Formula	Symmetry	Case	Functional	Remark	Result
CsCl-type RuSi	Pm-3m	Re substituting for Si, 1 in 16	MS-PBEl	-	density of states N(E) averaged over approximately EF ± 0.4 eV 0.212 states/eV per atom; spin polarization ratio near the Fermi energy 18.76 %; total spin magnetic moment of the cell 2.194 Bohr magnetons; max. atomic spin moment ms 1.555 Bohr magnetons
HfZr4N5	I4/mmm	-	HSE12s	-	density of states N(E) averaged over approximately EF ± 0.4 eV 0.275 states/eV per atom
titanium copper oxide Ti4Cu3O12	Im-3	neutral O self-interstitial (O_i), supercell of 38 atoms	GGA-PBEsol	-	density of states N(E) averaged over approximately EF ± 0.4 eV 0.302 states/eV per atom
yttrium gold aluminum silicide Y3AuAl3Si2	P31m	neutral Si self-interstitial (Si_i), supercell of 27 atoms	HSE	-	density of states N(E) averaged over approximately EF ± 0.4 eV 0.319 states/eV per atom
SnGeCSi5	P222	-	HSE	-	density of states N(E) averaged over approximately EF ± 0.4 eV 0.079 states/eV per atom
intermetallic PdCuAl2	Fm-3m	Ni-for-Pd substitution (Ni_Pd), substitution level 1/8	WC	-	density of states N(E) averaged over approximately EF ± 0.4 eV 0.208 states/eV per atom
TiMo3S8	Pmm2	neutral O interstitial, 24-atom cell	r2SCAN+D3(BJ)	-	density of states N(E) averaged over approximately EF ± 0.4 eV 0.222 states/eV per atom
Zr3FeAl3Si2	P31m	neutral Fe-on-Zr antisite, 27-atom cell	r²SCAN	doubtful: the cells may be in different spin or electronic states, so their differences needn't come from the stated change	density of states N(E) averaged over approximately EF ± 0.4 eV 0.475 states/eV per atom; spin polarization ratio near the Fermi energy -8.44 %; total spin magnetic moment of the cell 4.097 Bohr magnetons
manganese cobalt tungsten germanide Mn12Co12WGe11	P-62m	-	HSE	-	density of states N(E) averaged over approximately EF ± 0.4 eV 0.297 states/eV per atom; spin polarization ratio near the Fermi energy -20.22 %; max. atomic spin moment ms 3.775 Bohr magnetons
barium gold germanide BaAuGe	P2_13	Al-for-Ge substitution (Al_Ge), substitution level 1/8	r2SCAN+SOC	-	density of states N(E) averaged over approximately EF ± 0.4 eV 0.454 states/eV per atom
Cu9SbAs2S12	I-42m	Ge-for-As substitution (Ge_As), substitution level 1/4	r²SCAN	-	density of states N(E) averaged over approximately EF ± 0.4 eV 0.282 states/eV per atom
A15 Ta3Au	-	-	r2SCAN+SOC	-	density of states N(E) averaged over approximately EF ± 0.4 eV 1.028 states/eV per atom
Co2PdPtNi8	C2/m	-	HSE	-	density of states N(E) averaged over approximately EF ± 0.4 eV 0.264 states/eV per atom; spin polarization ratio near the Fermi energy -25.17 %; max. atomic spin moment ms 2.312 Bohr magnetons
Y4Co4Ga	C2/m	-	optPBE-vdW	-	density of states N(E) averaged over approximately EF ± 0.4 eV 1.023 states/eV per atom
Cu3GeO4	Pmn2_1	-	LDA	-	density of states N(E) averaged over approximately EF ± 0.4 eV 0.629 states/eV per atom; max. atomic spin moment ms 0.000 Bohr magnetons
intermetallic MnFe4Al3	P4/mmm	-	GGA-PBEsol	-	density of states N(E) averaged over approximately EF ± 0.4 eV 1.111 states/eV per atom; max. atomic spin moment ms 1.784 Bohr magnetons
Mg4YAu5	P4/mmm	Zn substituting for Au (site 1 of 3), 1 in 20	GGA-PBEsol	-	density of states N(E) averaged over approximately EF ± 0.4 eV 0.380 states/eV per atom
potassium nickel bromide K2NiBr5	P4/mmm	Se-for-Br substitution (Se_Br) (5-fold site), substitution level 1/20	GGA-PBEsol	-	density of states N(E) averaged over approximately EF ± 0.4 eV 0.305 states/eV per atom; spin polarization ratio near the Fermi energy -8.98 %; max. atomic spin moment ms 0.409 Bohr magnetons
intermetallic LaY2Ni4Zn2	C2/m	Ti-for-Y substitution (Ti_Y), substitution level 1/8	r²SCAN	-	density of states N(E) averaged over approximately EF ± 0.4 eV 0.691 states/eV per atom
Mg4Ir2GeSi	P-6m2	Bi-for-Ge substitution (Bi_Ge), substitution level 1/4	r²SCAN	-	density of states N(E) averaged over approximately EF ± 0.4 eV 0.223 states/eV per atom
CuGePSe	R3m	neutral P antisite on the Se site (P_Se), supercell of 28 atoms	HSE	-	density of states N(E) averaged over approximately EF ± 0.4 eV 0.152 states/eV per atom
vanadium tin sulfide VSnS4	Imma	neutral Sn monovacancy (v_Sn), supercell of 36 atoms	LDA	-	density of states N(E) averaged over approximately EF ± 0.4 eV 0.511 states/eV per atom; spin polarization ratio near the Fermi energy 18.37 %; total spin magnetic moment of the cell 1.312 Bohr magnetons; max. atomic spin moment ms 0.710 Bohr magnetons
Hf2Ta2V3C7	R-3m	Zr substituting for Ta, 25% Zr	rMS-RPBEl	-	density of states N(E) averaged over approximately EF ± 0.4 eV 0.388 states/eV per atom
iridium silicide Ir2Si	Fm-3m	-	r²SCAN	-	density of states N(E) averaged over approximately EF ± 0.4 eV 0.749 states/eV per atom